crystal, system, functional, remark, C_Q(⁶⁷Zn) [MHz], EFG tensor asymmetry
amorphous InGaZnO4 (cooled at 270 K/ps), "Zn atom (bonded to 4 O at 1.89 to 1.99 Å), defect-free, quenched sample 2", r2SCAN meta-GGA, such values missed their lab check; a learned potential made the glass, 20.5, 0.13